First-principles data

At the ωB97M-V/C-PCM//B3LYP-D4 level, the GeH(GeH3)2-H + H2O2 reaction (Ge–H oxidation, aqueous, Ge cluster model) (6 further explicit waters, etchant at 1 mol/L, one-step oxidation) (remark: this method missed its lab check; B3LYP-D4 and ωB97M-V disagree, so the saddle may be misplaced; probably too high, as this functional overestimates saddles with a long O-O bond; ωB97M-V's barriers for Ge and SiGe are far above those from measured etch rates) shows a Gibbs free energy barrier at 25 °C (largest rise from the reactants or any preceding minimum) of 181.4 kJ mol⁻¹ and a lg(k/s⁻¹) per bond from Eyring theory at 25 °C and c(etchant) = 1 mol/L of -19.0. According to LAK on r2SCAN geometries, a Zn atom (with a share of the trapped electrons; neighbours O at 2.02, 2.09 and 2.22 Å; nearest metal Zn at 2.50 Å; 5.04 Å from the defect) at interstitial H (charge -1; as a hydroxyl; nearest metals Ga at 2.4 Å, Zn at 2.6 Å, Zn at 2.6 Å, In at 2.8 Å and Ga at 2.9 Å) in amorphous oxide with a metal composition of In:Ga:Zn = 2:2:1 (remark: such values missed their lab check; a learned potential made the glass; it may ionize in a larger cell; metals trap two of the electrons, and in HSE06 such forms are almost never as stable as charge +1) has a ⁶⁷Zn quadrupole coupling constant (C_Q) of 31.3 MHz and an EFG asymmetry parameter η of 0.25. At the r2SCAN+rVV10 level, the reaction SiH2Cl2(g) → SiHCl2* + H* (dissociative adsorption) at the two atoms of one dimer (bare Si and bare Si) on Si0.25Ge0.75(001)-(2×1), clean surface (2.51 nm² cell) (remark: not checked against measurements; one random arrangement of the alloy) shows a ΔE_ads before reaction (negative if bound) of -0.40 eV and a reaction energy ΔE, separated reactants → product of -2.35 eV. At the optB88-vdW//r2SCAN+rVV10 level, (dimethylamino)trimethylsilane adsorbed on bare Ir(111) (1.02 nm² cell) (remark: not checked against measurements) shows a non-dissociative adsorption energy (negative if bound) of -1.17 eV. At the r2SCAN+rVV10 level, H2S on an otherwise clean Cu(111) surface (coverage 1.14 per nm², intact) shows a shortest adsorbate–surface S–Cu distance of 2.36 Å and a largest S-H bond length change upon adsorption of 0.008 Å. At the r2SCAN+rVV10 level, Ca-doped polar orthorhombic Hf0.5Zr0.5O2 (Pca2₁) with Ca on 3.12% of cation sites and charge-compensating vacancies on 1.56% of O sites ((001) film at 0% biaxial strain, one quasi-random Zr16Hf15CaO63 cell) shows a Ca effective coordination number of 6.0, an average bond length of Ca of 2.298 Å, a Hf effective coordination number of 6.7, an average bond length of Hf of 2.129 Å, a Zr effective coordination number of 6.6 and an average bond length of Zr of 2.143 Å. At the r2SCAN with semicore states level, a Ga atom (bonded to 5 O at 1.83 to 2.25 Å) in amorphous oxide with a metal composition of In:Ga:Zn = 3:1:2 (defect-free, quenched sample 7) (remark: such values missed their lab check; a learned potential made the glass) shows a quadrupole interaction constant C_Q of the ⁷¹Ga nucleus of -25.2 MHz. At the scalar-relativistic Hartree-Fock level, an isolated Ge⁰–Pd⁰ atom pair (lowest electronic state found, relative to the separate atoms) (remark: not checked against measurements) shows an energy relative to the separated atoms at R = 1.3 Å of 39.49 eV, an energy relative to the separated atoms at R = 1.4 Å of 24.20 eV, an energy relative to the separated atoms at R = 1.5 Å of 14.66 eV, an energy relative to the separated atoms at R = 1.6 Å of 8.668 eV, an energy relative to the separated atoms at R = 1.8 Å of 2.536 eV and an energy relative to the separated atoms at R = 2 Å of 0.214 eV. At the ωB97X-D3(BJ) level, gaseous PN⁺ (doublet, cation of: phosphorus mononitride) shows a zero-point vibrational energy (ZPVE) of 0.088 eV and a harmonic wavenumber (ωe) of 1418 cm⁻¹. According to rev-vdW-DF2, the surface reaction N(CH3)2_ads → CH3NCH2_ads + H_ads on single-crystal Ru(0001) (remark: not checked against measurements) has a reaction energy for separately adsorbed reactants and products of -0.37 eV. According to DFT (LDA), wurtzite AlN with 16.7% Ca and 16.7% Hf on the cation sublattice ((0001) film at -2% biaxial strain, one quasi-random Al32Ca8Hf8N48 cell) (remark: not checked against measurements) has a static k value perpendicular to the c-axis at fixed strain of 10.02 and an ε33^S (static) of 12.00. At the DFT (r2SCAN) level, Cu segregated at the Σ5 (210)[001] symmetric tilt grain boundary in fcc Al (most stable interstitial site, one solute atom per 0.89 nm²) (remark: this method missed its lab check) shows an impurity segregation energy with respect to the substitutional position in bulk Al (negative = attractive) of -0.57 eV.